Simulation summary

Q: What does HISS give for the (10-10) surface of Zr2Ni4ZnAl (space group P-3m1) (10.5 Å film) (remark: doubtful: it includes the strain energy of another functional's geometry)?
A: The surface formation energy is 2.4 J m⁻².